Simulation summary

formula; system; method; remark; interlayer separation Δz between cation planes 1 and 2 (plane 1 at the positive polar surface) [Å]; interlayer separation Δz between cation planes 2 and 3 (plane 1 at the positive polar surface) [Å]; interlayer separation Δz between cation planes 3 and 4 (plane 1 at the positive polar surface) [Å]; interlayer separation Δz between cation planes 4 and 5 (plane 1 at the positive polar surface) [Å]; interlayer separation Δz between cation planes 5 and 6 (plane 1 at the positive polar surface) [Å]; interlayer separation Δz between cation planes 6 and 7 (plane 1 at the positive polar surface) [Å]
unsupported (011) nanosheet comprising 8 cationic layers of orthorhombic Pca21-HfO₂; P ∥ c, F⁻(ads) on the P+ face and substitutional F_O on the P− face, 1 of each per 37 Å² cell; r²SCAN+rVV10; not checked against measurements; 1.390; 1.966; 1.722; 1.821; 1.741; 1.861